Simulation summary

compound & symmetry & case & functional & remark & result \\
\hline
wurtzite ZnO & P63mc & Zr on Zn's site, charge +2, no free-carrier scattering, 1e20 defects/cm³ & PBEsol (partly with r2SCAN force constants) + T-matrix and Boltzmann transport & the same calculation in r2SCAN missed its lab check on dopants that give free carriers; the defect's scattering is probably a little low; the change in the bonds probably reaches beyond the atoms calculated & mean phonon-defect scattering rate (1.5 THz) 64 ns⁻¹; mean phonon-defect scattering rate (2 THz) 38 ns⁻¹; mean phonon-defect scattering rate (3 THz) 41 ns⁻¹; mean phonon-defect scattering rate (4 THz) 31 ns⁻¹ \\
(0001) surface of α-quartz (SiO2) with 9.7 geminal silanol groups per nm² & - & Cl atom (bonded to Zr; one of 4 alike) of intact adsorbed ZrCl4, coverage 0.70 per nm² & HSE06 ΔSCF on r2SCAN+rVV10 geometries & its lab check passed, but had no case like this & core-level Cl 2p3/2 binding energy (from the vacuum level of the adsorbate-free surface, calibrated to one measured line) 204.19 eV \\
Pt/Ru(0001) (single adatom) & - & - & RPBE & the same calculation in r2SCAN+rVV10 missed its lab check on metal adatoms & adsorption energy from the free atom (negative if bound) -4.638 eV \\
InGaZnO4 & P2/m, monoclinic & O-site N adjacent to O-site N (N_O–N_O), with its cations ordered, in its lowest form at each charge & DFT-HSE06 & the supercell may bias an open shell's anisotropy; a charge isn't stable at this strain; not checked against measurements & change in formation energy at a hydrostatic volume change of +1.5% (charge +1, Fermi level at the valence band top) -76 meV; change in formation energy at +2% biaxial strain in the (001) plane (charge +1, Fermi level at the valence band top) 205 meV \\
reaction Ir(CH2CHCH2)3(g) → Ir(s) + 3 CH2CCH2(g) + 3/2 H2(g) & - & - & r2SCAN+rVV10//rev-vdW-DF2 & this method missed its lab check, putting depositions too far uphill & electronic reaction energy 3.78 eV; reaction free energy with each gas at 1 bar (200 °C) 0.56 eV; reaction free energy with each gas at 1 bar (300 °C) 0.01 eV; reaction free energy with each gas at 1 bar (400 °C) -0.55 eV \\
wurtzite GaN with Mg on 25% of the cation sites and Ta on 12.5% of the cation sites & - & stress-free, one quasi-random Ga30Mg12Ta6N48 cell & DFT-HSE06 & this method missed its lab check & computed band gap (counting any defect levels) 2.81 eV \\
bare W(110) & - & HfI4 adsorbed on a full inhibitor layer of pyridine (bound by pyridine → C5H4N* + ½ H2; 4.7 per nm²), 1.48 nm² cell, gas at 10 Pa & transition-state theory on optB88-vdW//r2SCAN+rVV10 & not checked against measurements; with estimated vibrations & log10 of the equilibrium fractional coverage by the intact molecule, ignoring reactions (250 °C) -9.0 \\
β-Si3N4(0001) with 6.0 NH2 and 6.0 NH per nm² & - & band of the antisymmetric Si-N stretch of NH bonded to two Si (mixed with the bend of NH bonded to two Si; one mode per cell) at the reacting site after the step N-H* + MoF6 → N-MoF5* + HF, 1.5 nm² cell & r2SCAN+rVV10 & such values missed their lab check in r2SCAN+rVV10; the product may have lower forms; less sure, as it couples to atoms that were held & harmonic wavenumber 942 cm-1 \\
Si & - & Pd at a substitutional site adjacent to a H interstitial (Pd_Si–H_i), charge +1, atom: Si with 1 H at 1.63 Å, 3 Si at 2.32 to 2.36 Å and 1 Pd at 2.48 Å, 1.6 Å from the defect & r2SCAN ΔSCF & such values missed their lab check; one k-point can split like atoms by about 0.3 eV; the frozen core may make Si's shifts 10 to 20% too large; less sure, as charge may have moved towards the hole & final-state (screening) part of the Si 2p shift (relative to the perfect crystal) -0.03 eV \\
bare, unpassivated (100) TiN & - & C atom (bonded to O and Mo; one of 5 alike) of intact adsorbed Mo(CO)6, coverage 0.86 per nm² & r2SCAN on r2SCAN+rVV10 geometries & - & Bader charge of C (ground state) 0.94 e; range of the initial-state C 1s shifts over the like atoms (highest less lowest) 0.25 eV \\
the reaction SiCl4* → SiCl3* + Cl* on Si-terminated C49-TiSi2(021) (axes a < c < b) & - & - & optB88-vdW//rev-vdW-DF2 & the same calculation in rev-vdW-DF2 missed its lab check; DFT didn't follow the whole path & activation barrier from the adsorbed reactant 0.56 eV; energy of the transition state relative to the gas-phase reactant 0.10 eV \\
ScSi & Cmcm, orthorhombic & interstitial Sc (Sc_i) & r2SCAN + transition-state theory with r2SCAN vibrations & this method missed its lab check on diffusion in compounds; uses lower magnetic states in which it wasn't relaxed & log10 of the defect's own diffusion coefficient in cm²/s at 300 °C (along b) -15.4 \\
sinoite (Si2N2O) & - & O-site F adjacent to a H interstitial (F_O–H_i), charge -2, C1 symmetry, local vibrational mode: the only one, mainly a stretch of Si-H & PBEsol at r2SCAN's lattice & the structure may be metastable in r2SCAN & harmonic wavenumber 1691 cm-1 \\
AlN & P6_3mc, hexagonal & Zr_Al at the (0001) I2 stacking fault, charge +1 & DFT-r2SCAN & - & Bader charge of Zr (on the site nearest the fault plane) 2.28 e; distance from Zr to its nearest atom (on the site nearest the fault plane) 2.039 Å; Bader charge of Zr (far from the fault) 2.31 e; distance from Zr to its nearest atom (far from the fault) 2.038 Å \\
the reaction SiH3SiH2* → SiH3* + SiH2* on Si-terminated ZrSi2(021) (axes c < a < b) & - & - & r2SCAN+rVV10//rev-vdW-DF2 & not checked against measurements & reaction energy (each species adsorbed separately) -0.89 eV \\
anatase TiO2 with 1 Mg for Ti and 2 interstitial H in 16 formula units & - & lowest arrangement found, stress-free, space group P1 & r2SCAN+rVV10 & not checked against measurements & computed band gap 2.53 eV \\
Ge & - & Ti at a substitutional site (Ti_Ge), net spin 0 μB at charge 0 and 1 μB at charge -1 & DD-r2SCAN & such values missed their lab check & relaxation energy (charge 0, from the geometry of charge -1) 0.03 eV; Huang Rhys factor (charge 0, from the geometry of charge -1) 1.9; effective phonon energy (charge 0, along the 0/-1 configuration coordinate) 16 meV; relaxation energy (charge -1, from the geometry of charge 0) 0.03 eV; Huang Rhys factor (charge -1, from the geometry of charge 0) 1.9; effective phonon energy (charge -1, along the 0/-1 configuration coordinate) 16 meV \\
SiH2N(CH3)2* fragmentation step giving N(CH3)2* + SiH2* on a CoSi(100) slab with an Co/Si mixed termination & - & - & optB88-vdW//rev-vdW-DF2 & the same calculation in rev-vdW-DF2 missed its lab check; further bonds break past the saddle & activation barrier from the adsorbed reactant 1.30 eV \\
gaseous AlCl(NEt2)⁻ & - & singlet, anion of: chloro(diethylamido)aluminium & ωB97X-D3(BJ) & - & Hirshfeld charge on the Al atom -0.13 e; Hirshfeld charge on the Cl atom -0.41 e; Hirshfeld charge on the diethylamido ligand -0.46 e \\
free-standing brookite TiO2(100) slab with 6 cation layers & - & indexed on a 9.2 × 5.4 × 5.1 Å cell, with 1 × (O added as a peroxide) on each face per 28 Å² cell & r2SCAN+rVV10 & not checked against measurements & spacing between cation layers 1 and 2 (counted from the surface, mean of both faces) 2.284 Å; spacing between cation layers 2 and 3 (counted from the surface, mean of both faces) 2.224 Å; spacing between cation layers 3 and 4 (counted from the surface, mean of both faces) 2.340 Å \\
dissociation of adsorbed CH3CH2CH2 into adsorbed CH3CHCH2 and adsorbed H on the Ru/Si-terminated (110) surface of CsCl-type RuSi & - & - & rev-vdW-DF2 & this method missed its lab check & activation barrier from the adsorbed reactant 0.73 eV \\
Mo self-diffusion along the Σ13 (510)[001] symmetric tilt grain boundary in bcc Mo & - & - & DFT-PBEsol & the same calculation in r2SCAN missed its lab check & formation energy of the Mo vacancy 1.27 eV; formation energy of the Mo self-interstitial 1.42 eV \\
reaction 2 Al(CH3CH(CH2)CH3)3(g) + NiCp(NO)(g) → NiAl(s) + AlCp(g) + 6 CH3C(CH2)CH3(g) + 3 H2(g) + NO(g) & - & - & RPBE//rev-vdW-DF2 & this method missed its lab check, putting depositions too far uphill & electronic reaction energy 3.20 eV; reaction free energy with each gas at 1 bar (200 °C) -3.38 eV; reaction free energy with each gas at 1 bar (300 °C) -4.56 eV; reaction free energy with each gas at 1 bar (400 °C) -5.74 eV \\
a Si dangling bond (backed by two Si and one O) near the interface of HfO2 on Si(001) & - & 0.4 Å into the Si from interface 1, the upper (001) face of Si against HfO2, total charge 0, reaction: Si• + HF → Si-F + H & r2SCAN+rVV10 & one path at one site in one model; the released atom ends up bonded, not free; an end point may not be fully relaxed; not checked against measurements & energy of the final state relative to the neutral dangling bond alone and HF in the gas -1.31 eV; reaction energy from separated reactants to separated products -0.32 eV \\